Within r²SCAN, Sn₂Co₂Ge [P4̄c2] is found to have a theoretical density of 8.59 g/cc, an E_compound − E_competing phases of 241 meV/atom, a cohesive energy per atom of 3.77 eV/atom and a DOS at E_F of 0.30 per eV per atom. Within r²SCAN, ScHfSi [P4/nbm] is found to have a theoretical density of 7.19 g/cc, an E_compound − E_competing phases of 65 meV/atom, a cohesive energy per atom of 5.71 eV/atom and a DOS at E_F of 0.50 per eV per atom. Within r²SCAN, Fe₂Zn₃GeS₈ [Aem2] is found to have a theoretical density of 3.60 g/cc, an E_compound − E_competing phases of 41 meV/atom and a cohesive energy per atom of 3.61 eV/atom. Sc₂BiF₃ [Cmcm] was studied in r2SCAN+rVV10, where its theoretical density equals 5.70 g/cc, its E_compound − E_competing phases equals 113 meV/atom, its cohesive energy per atom equals 5.30 eV/atom and its DOS at E_F equals 0.04 per eV per atom.